Computed values

Formula & Space group & System & Functional & Remark & Result \\
\hline
the gas-phase dissociative ionization e⁻ + PdO(OH) → Pd(OH)⁺ + O + 2 e⁻ & - & - & r2SCAN-D4//ωB97X-D3(BJ) & not checked against measurements & thermochemical threshold energy at 0 K 12.24 eV \\
reaction cyclo[CH(CH(CH3)2)CH2CH2CH(CH3)CH2CH2]* → cyclo[C(CH(CH3)2)CH2CH2CH(CH3)CH2CH2]* + H* on Ru(0001) & - & - & RPBE//rev-vdW-DF2 & - & energy of the transition state relative to the gas-phase reactant 2.05 eV \\
a-InGaZnO (In:Ga:Zn = 1:2:1) & - & O atom (of those within 4 Å) whose 1s level changes most at interstitial H (charge -1) & r2SCAN ΔSCF & not checked against measurements; a learned potential made the glass; without the cell's charged background, about 0.2 eV higher per unit of positive charge; most sites include a lasting rearrangement of the glass; most sites probably have a lower form & core-level O 1s binding-energy shift (relative to its element's mean in the defect-free film, mean over 15 sites) -0.35 eV; core-level O 1s binding-energy shift (relative to its element's mean in the defect-free film, lowest of 15 sites) -0.85 eV; core-level O 1s binding-energy shift (relative to its element's mean in the defect-free film, highest of 15 sites) 0.31 eV \\
O-deficient site (V_O) with 2 H added, close to the a-Al$_{2}$O$_{3}$/a-In$_{3}$GaZn$_{2}$O$_{8}$ interface & - & 0.4 Å into the amorphous In3GaZn2O8 from interface 1 & r2SCAN & one site in one model; a lower structure may be missing; the passivant doesn't stay bonded at the defect; not checked against measurements & binding energy (positive if bound) relative to 2 free H atoms (Fermi level at the VBM of amorphous In3GaZn2O8) 8.07 eV; binding energy (positive if bound) relative to 2 free H atoms (Fermi level at mid-gap of amorphous In3GaZn2O8) 6.89 eV; binding energy (positive if bound) relative to 2 free H atoms (Fermi level at the CBM of amorphous In3GaZn2O8) 5.71 eV \\
a free-standing (111) film of 8 cation layers cut from polar orthorhombic (Pca21) HfO2 & - & polar axis c, bare & r2SCAN+rVV10 & not checked against measurements; includes the effect of the field from its faces' net charge & excess stress per face along the cell's 7.11 Å edge (positive if tensile) 2.38 N/m; excess stress per face perpendicular to the cell's 7.11 Å edge (positive if tensile) 2.75 N/m; magnitude of the shear excess stress per face along the cell's 7.11 Å edge 0.07 N/m \\
clean molybdenum (110) surface & - & reaction [C6H5N]H* + Mo(NMe2)4 → [C6H5N]Mo(NMe2)3* + HNMe2 (Mo(NMe2)4 = tetrakis(dimethylamido)molybdenum) at a full inhibitor layer of aniline (bound by aniline → C6H6N* + ½ H2; 2.6 per nm²), less one molecule per cell,, 1.54 nm² cell & optB88-vdW//r2SCAN+rVV10 & not checked against measurements & reaction energy (from the separated reactants to the adsorbed products) -1.13 eV; reaction energy (from the separated reactants to the separated products) -0.76 eV \\
gas-phase reaction Sn(dmamp)2 + HF → SnF(dmamp) + Hdmamp & - & dmamp: 1-dimethylamino-2-methyl-2-propoxo & r2SCAN-D4//PBE0-D3(BJ) & not checked against measurements & reaction enthalpy at 298 K -24.3 kJ/mol \\
diamond cubic Si & Fd-3m & Sb on Si's site next to a vacancy of Si, charge 0, spin 1/2, about Cs symmetry & HSE06 & the ground state is unsure & net spin on all the Sb atoms 0.02 electrons; net spin on all the Si atoms 0.98 electrons \\
low-density a-InGaZnO$_{4}$ (ρ = 4.75 g/cm³) & - & O atom (neighbours In at 2.16 Å (which has 5 O), Zn at 2.18 Å (4 O), In at 2.24 Å (5 O), In at 2.26 Å (6 O)), defect-free, quenched sample 1, rearranged to a lower form, 1 eV broadening, energy scale calibrated to ZnO's measured peak & r2SCAN with a full core hole & not checked against measurements; a learned potential made the glass & peak cross-section of the O K-edge absorption (1st of 3 peaks) 0.99 Mb; peak cross-section of the O K-edge absorption (2nd of 3 peaks) 0.98 Mb; peak cross-section of the O K-edge absorption (3rd of 3 peaks) 0.39 Mb \\
a-InZnO (In:Zn = 1:3) & - & Zn atom (bonded to 4 O at 1.93 to 2.04 Å), defect-free, quenched sample 1 & LAK on r2SCAN geometries & such values missed their lab check; a learned potential made the glass & quadrupole coupling C_Q of ⁶⁷Zn 23.5 MHz \\
CH$_{3}$NH$_{2}$* → CH$_{3}$NH* + H* on the Si-terminated tetragonal MoSi$_{2}$(112) surface & - & - & optB88-vdW//rev-vdW-DF2 & the same calculation in rev-vdW-DF2 missed its lab check & activation barrier from the adsorbed reactant 0.92 eV; energy of the transition state relative to the gas-phase reactant -0.32 eV \\
GaAs & F$\bar{4}$3m & Ga-site Zn at the 90° As-core Shockley partial, Burgers vector 1/6⟨112⟩, line along ⟨110⟩, glide plane (111), core structure: glide set, with the double-period reconstruction, one defect per 16.0 Å of line & r2SCAN & this method missed its lab check in Si; includes the potential of a charged line, which depends on the cell & binding energy to the dislocation (positive if they attract, Fermi level 0.2 eV above the valence band) 0.54 eV; binding energy to the dislocation (positive if they attract, Fermi level 0.82 eV above the valence band) 0.54 eV \\